Computed values

MoFeIrGe (F-43m)
functional: GGA-PBEsol
remark: not the ground state; without LO-TO splitting
ω_max(Γ): 218 1/cm

monoclinic Zn2HgCdSe4 (Pm, No. 6)
functional: Stillinger-Weber (force field)
GH: 26.58 GPa
isotropic Young's modulus in the Voigt–Reuss–Hill (VRH) scheme: 69.44 GPa
Poisson's ratio (Hill): 0.306
aggregate compressional wave velocity VP: 3.902 km s⁻¹
aggregate shear-wave velocity VS: 2.061 km s⁻¹
Debye characteristic temperature from elastic data: 234.0 K

Au2Pb5 (R-3m)
functional: r²SCAN-L
N(E) within ~0.2 eV of EF: 0.542 states/eV per atom

tetragonal Hg2PoTe (P4/mmm, No. 123), under uniaxial strain of +3% in the [110] direction
functional: MS-B86bl
volume per atom: 29.2 A^3/atom

tetragonal Sn6ScMg (P4/mmm, No. 123)
functional: GGA-PBEsol
remark: doubtful
N(E) within ~0.2 eV of EF: 0.448 states/eV per atom

rhombohedral CdSrSSe (R3m, No. 160)
functional: SCAN+rVV10
calculated Eg^dir: 2.320 eV

cubic TlCuRb2F6 (Fm-3m, No. 225)
functional: GGA-PBEsol
magnetic moment: 0.03 μB per atom

tetragonal AuFe2Nb3 (P4/mmm, No. 123)
functional: HSE
magnetic moment: 0.78 μB per atom